At the r²SCAN level, the FeTiP(10-10) surface in P-62m, no. 189 (10.2 Å film) (remark: doubtful) shows a mean density of states in a window of roughly ±0.2 eV centred on E_F of 0.585 states/eV per atom, a spin polarization near E_F of -14.23 % and a largest local spin magnetic moment μ_spin of 2.700 μ_B.